| Crystal | System | Theory | Remark | Molecular layer thickness, taken as the vertical distance from the uncoated surface's top atom to the layer's top atom, H not counted [Å] |
|---|---|---|---|---|
| clean Mo(110) | ordered monolayer of the alcohol C18H38O (R-OH → RO* + ½ H2, R = octadecyl), 4.09 molecules per nm², 2 per cell | rev-vdW-DF2 | this kind of calculation missed its lab check | 18.3 |
| unfunctionalized Cu2O(111) | ordered monolayer of the phosphonic acid C7H9O3P (R-PO(OH)2 → RPO3H* + H*, R = benzyl, H* on a surface anion), 4.84 molecules per nm², 3 per cell | rev-vdW-DF2 | this kind of calculation missed its lab check; a non-stoichiometric surface may be more stable; not every molecule is bonded to the surface; protons moved, so the layer isn't quite the equation's product; includes a rearrangement of the surface | 7.8 |
| hydrogen-terminated silicon (100) 2×1 surface with one hydrogen atom on every dimer atom | ordered monolayer of the alkene C6H12 (Si-H* + R-CH=CH2 → Si-CH2CH2R*, R = butyl), 3.38 molecules per nm², 2 per cell | rev-vdW-DF2 | this kind of calculation missed its lab check | 5.2 |
| bare anatase TiO2(101) | ordered monolayer of the phosphonic acid C2H7O3P (R-PO(OH)2 → RPO3H* + H*, R = ethyl, H* on a surface anion), 2.58 molecules per nm², 1 per cell | rev-vdW-DF2 | this kind of calculation missed its lab check | 4.3 |
| clean Cu(100) | ordered monolayer of the phosphonic acid C18H39O3P (R-PO(OH)2 → RPO3* + H2, R = octadecyl), 3.94 molecules per nm², 1 per cell | rev-vdW-DF2 | this kind of calculation missed its lab check | 19.4 |
| bare monoclinic HfO2(-111) | ordered monolayer of the thiol C8H18S (R-SH → RS* + H*, R = octyl, H* on a surface anion), 2.29 molecules per nm², 1 per cell | rev-vdW-DF2 | this kind of calculation missed its lab check | 4.9 |
| clean Ru(0001) | ordered monolayer of the thiol C8H18S (R-SH → RS* + ½ H2, R = octyl), 3.97 molecules per nm², 1 per cell | rev-vdW-DF2 | this kind of calculation missed its lab check | 9.2 |
| bare α-Al2O3(0001) | ordered monolayer of the phosphonic acid C10H6F17O3P (R-PO(OH)2 → RPO3H* + H*, R = 1H,1H,2H,2H-perfluorodecyl, H* on a surface anion), 2.56 molecules per nm², 1 per cell | rev-vdW-DF2 | this kind of calculation missed its lab check; protons moved, so the layer isn't quite the equation's product; includes a rearrangement of the surface | 12.7 |
| clean Au(111) | ordered monolayer of the carboxylic acid C9H18O2 (R-COOH → RCOO* + ½ H2, R = octyl), 4.58 molecules per nm², 1 per cell | rev-vdW-DF2 | this kind of calculation missed its lab check; without the herringbone reconstruction | 11.1 |
| clean W(110) | ordered monolayer of the thiol C11H22S (R-SH → RS* + ½ H2, R = undec-10-enyl), 4.04 molecules per nm², 2 per cell | rev-vdW-DF2 | this kind of calculation missed its lab check | 12.1 |
| clean Ag(111) | ordered monolayer of the carboxylic acid C19H38O2 (R-COOH → RCOO* + ½ H2, R = octadecyl), 5.56 molecules per nm², 2 per cell | rev-vdW-DF2 | this kind of calculation missed its lab check | 23.6 |
| bare monoclinic WO3(001) | ordered monolayer of the thiol C11H24S (R-SH → RS* + H*, R = undecyl, H* on a surface anion), 3.69 molecules per nm², 2 per cell | rev-vdW-DF2 | this kind of calculation missed its lab check; protons moved, so the layer isn't quite the equation's product | 9.5 |